With r²SCAN, we obtain for an O atom (bonded to 3 In; to 4 In without the defect; 2.59 Å from the defect) at interstitial H (charge -1; as a hydroxyl; nearest metals Zn at 2.4 Å, In at 2.6 Å, In at 2.6 Å, In at 3.0 Å and In at 3.0 Å) in amorphous oxide with a metal composition of In:Ga:Zn = 4:2:3 (remark: such values missed their lab check; a learned potential made the glass; it may ionize in a larger cell; metals trap two of the electrons, and in HSE06 such forms are almost never as stable as charge +1; includes a lasting rearrangement of the glass) a ¹⁷O quadrupolar coupling constant C_Q of 4.60 MHz and an electric-field-gradient (EFG) asymmetry η of 0.88.
Calculations on an O atom (bonded to 1 In and 2 Ga at 1.89 to 2.15 Å) in amorphous indium-gallium oxide (2:1 In:Ga) (sample 2, generated by quenching, no defect introduced) with HSE06 on r2SCAN geometries (remark: such values missed their lab check; a learned potential made the glass) yield a ¹⁷O quadrupolar coupling constant C_Q of 4.56 MHz.
With r²SCAN, we obtain for an O atom (bonded to 1 In and 3 Zn; 3.94 Å from the defect) at an O vacancy (charge 0; the missing O was bonded to 1 In and 3 Zn; nearest metals Zn at 1.7 Å, Zn at 1.9 Å, In at 2.2 Å, Zn at 2.4 Å and Zn at 3.1 Å) in amorphous indium-zinc oxide (1:3 In:Zn) (remark: such values missed their lab check; a learned potential made the glass; it may ionize in a larger cell) a ¹⁷O quadrupolar coupling constant C_Q of 1.49 MHz and an electric-field-gradient (EFG) asymmetry η of 0.84.
With r²SCAN, we obtain for an O atom (of a hydroxyl; neighbours Ga at 2.05 Å (which has 5 O), Ga at 2.09 Å (6 O), In at 2.38 Å (5 O); H at 0.969 Å; 0.97 Å from the defect) at interstitial H (charge -1; as a hydroxyl; nearest metals Ga at 2.3 Å, Ga at 2.4 Å, Ga at 2.5 Å, In at 2.5 Å and In at 2.8 Å) in amorphous oxide with a metal composition of In:Ga:Zn = 2:3:1 (remark: such values missed their lab check; a learned potential made the glass; it may ionize in a larger cell; metals trap two of the electrons, and in HSE06 such forms are almost never as stable as charge +1) a ¹⁷O quadrupolar coupling constant C_Q of -5.20 MHz and an electric-field-gradient (EFG) asymmetry η of 0.22.
With r2SCAN with semicore states, we obtain for an O atom (bonded to 2 Ga and 1 Zn at 1.77 to 1.94 Å) in InGaZnO4 in a low-density amorphous state at 5.24 g/cm³ (sample 1, generated by quenching, no defect introduced) (remark: such values missed their lab check; a learned potential made the glass) a ¹⁷O quadrupolar coupling constant C_Q of 4.82 MHz.
Calculations on an O atom (bonded to 2 In and 2 Ga at 1.82 to 2.62 Å) in amorphous indium-gallium oxide (1:2 In:Ga) (sample 2, generated by quenching, no defect introduced) with HSE06 on r2SCAN geometries (remark: such values missed their lab check; a learned potential made the glass; the sign means little, as η is near 1) yield a ¹⁷O quadrupolar coupling constant C_Q of 3.53 MHz.
Calculations on an O atom (neighbours Ga at 1.88 Å (which has 4 O), Zn at 1.96 Å (3 O), Zn at 2.06 Å (4 O), Zn at 2.17 Å (4 O); 2.98 Å from the defect) at an O vacancy holding one H (charge -1; as H on metal; the missing O was bonded to 1 In, 1 Ga and 2 Zn; nearest metals Zn at 2.0 Å, Ga at 2.0 Å, In at 2.1 Å, Zn at 2.3 Å and Zn at 3.4 Å) in amorphous In-Ga-Zn oxide (In:Ga:Zn = 1:1:2) with HSE06 on r2SCAN geometries (remark: such values missed their lab check; a learned potential made the glass; it may ionize in a larger cell; metals trap two of the electrons, and in HSE06 such forms are almost never as stable as charge +1) yield a ¹⁷O quadrupolar coupling constant C_Q of 2.55 MHz and an electric-field-gradient (EFG) asymmetry η of 0.49.
Calculations on an O atom (bonded to 1 In, 1 Ga and 1 Zn; 3.53 Å from the defect) at interstitial H (charge +1; as a hydroxyl; nearest metals In at 2.5 Å, Zn at 2.5 Å, Zn at 2.5 Å, Ga at 2.7 Å and Ga at 3.0 Å) in amorphous oxide with a metal composition of In:Ga:Zn = 3:1:2 with HSE06 on r2SCAN geometries (remark: such values missed their lab check; a learned potential made the glass) yield a ¹⁷O quadrupolar coupling constant C_Q of 4.59 MHz.